NiAuSn4 (P4/mmm) by DFT-HSE06 → electronic DOS in a window of about ±0.2 eV centered on the Fermi energy 0.343 states/eV per atom
Mo2C (P-31m), (10-10) surface, 13.5 Å film by r²SCAN+SOC → electronic DOS in a window of about ±0.2 eV centered on the Fermi energy 0.690 states/eV per atom
(1 0 0)-oriented Sc4SbTe3 surface (I4/mmm), 14.5 Å thick layer by DFT-r2SCAN → electronic DOS in a window of about ±0.2 eV centered on the Fermi energy 0.620 states/eV per atom
ZrInSb2 (Amm2), (010) surface, 7.9 Å film by SCAN+rVV10 → electronic DOS in a window of about ±0.2 eV centered on the Fermi energy 0.405 states/eV per atom
(1 1 0)-oriented Ge3C2 surface (Imm2), 4.9 Å thick layer by DFT-PBEsol → electronic DOS in a window of about ±0.2 eV centered on the Fermi energy 0.309 states/eV per atom
(0 1 0)-oriented Sc6Ge2PTe3 surface (C2/m), 5.9 Å thick layer by DFT-HSE06 → electronic DOS in a window of about ±0.2 eV centered on the Fermi energy 0.453 states/eV per atom
(1 0 0)-oriented Zn2Rh2Sr surface (I4/mmm), 8.5 Å thick layer by r²SCAN+D3(BJ)-ATM → electronic DOS in a window of about ±0.2 eV centered on the Fermi energy 0.502 states/eV per atom
(1 1 0)-oriented CuPt4Co3 surface (P4/mmm), 5.7 Å thick layer by DFT-PBEsol → electronic DOS in a window of about ±0.2 eV centered on the Fermi energy 1.409 states/eV per atom, spin polarization around the Fermi energy -59.78 %, largest local spin magnetic moment μ_spin 2.085 Bohr magnetons
(10-10)-oriented Cu2PtSc4Mg surface (R-3m), 6.7 Å thick layer by r²SCAN+D3(BJ)-ATM → electronic DOS in a window of about ±0.2 eV centered on the Fermi energy 0.824 states/eV per atom
Mn2Bi3, (0001) film, about 9 Å thick, with Re for the outermost Mn by AM05 → electronic DOS in a window of about ±0.2 eV centered on the Fermi energy 0.776 states/eV per atom, spin polarization around the Fermi energy -17.04 %, largest local spin magnetic moment μ_spin 3.224 Bohr magnetons
HfSc5N4, (100)-oriented film, slab thickness of about 13 Å, indexed in the ordered cell, Sc atoms nearest the surface replaced with Al by DFT-PBEsol → electronic DOS in a window of about ±0.2 eV centered on the Fermi energy 0.468 states/eV per atom
(1 1 0)-oriented AlPt5 surface (P4/mmm), 7.9 Å thick layer by r²SCAN+SOC (remark: doubtful) → electronic DOS in a window of about ±0.2 eV centered on the Fermi energy 0.934 states/eV per atom
Al4Co3 (R3m) by WC → electronic DOS in a window of about ±0.2 eV centered on the Fermi energy 0.776 states/eV per atom, spin polarization around the Fermi energy -33.41 %, largest local spin magnetic moment μ_spin 1.319 Bohr magnetons
AuV5 (Cmmm) by mBEEF → electronic DOS in a window of about ±0.2 eV centered on the Fermi energy 0.911 states/eV per atom
ReW2S4Se2 (Cm) by rVV10 → electronic DOS in a window of about ±0.2 eV centered on the Fermi energy 0.531 states/eV per atom
(0 0 1)-oriented Pt3RhNb surface (Cmcm), 3.9 Å thick layer by r²SCAN+SOC → electronic DOS in a window of about ±0.2 eV centered on the Fermi energy 0.893 states/eV per atom
Mn4MoV5 (P4/mmm) by OFR2 → electronic DOS in a window of about ±0.2 eV centered on the Fermi energy 0.569 states/eV per atom
Ca3AgIn2 (P4/mmm), (110) surface, 10.5 Å film by DFT-PBEsol (remark: doubtful) → electronic DOS in a window of about ±0.2 eV centered on the Fermi energy 0.494 states/eV per atom
(0 1 0)-oriented Ga5Co2Ba surface (Immm), 10.3 Å thick layer by N12 (remark: doubtful) → electronic DOS in a window of about ±0.2 eV centered on the Fermi energy 0.475 states/eV per atom
(11-20)-oriented AlB2-type chromium diboride surface, 7.4 Å thick layer by DFT (LDA) → electronic DOS in a window of about ±0.2 eV centered on the Fermi energy 0.620 states/eV per atom, spin polarization around the Fermi energy -6.04 %, largest local spin magnetic moment μ_spin 0.800 Bohr magnetons
ZrS (zirconium monosulfide) (P4/nmm) by DFT (LDA) → electronic DOS in a window of about ±0.2 eV centered on the Fermi energy 0.646 states/eV per atom, ⟨vF⟩ 5.086 10⁵ m/s
(1 0 0)-oriented Ga2Cu2Y surface (P4/nmm), 6.1 Å thick layer by mBEEF → electronic DOS in a window of about ±0.2 eV centered on the Fermi energy 0.642 states/eV per atom
(0 1 0)-oriented NbTa2P surface (Cmcm), 14.4 Å thick layer by DFT-PBEsol → electronic DOS in a window of about ±0.2 eV centered on the Fermi energy 0.697 states/eV per atom
(1 1 0)-oriented AuNiTaTi surface (P4mm), 4.5 Å thick layer by r²SCAN+rVV10 → electronic DOS in a window of about ±0.2 eV centered on the Fermi energy 0.978 states/eV per atom